First-principles data

| compound | space group | method | result |
|---|---|---|---|
| Sc$_{3}$GeS$_{2}$ | P$\bar{3}$m1 | r2SCAN | magnetic moment 0.00 Bohr magnetons per atom |
| NiTaO$_{3}$ | P$\bar{1}$ | r2SCAN+U | compression modulus 107 GPa |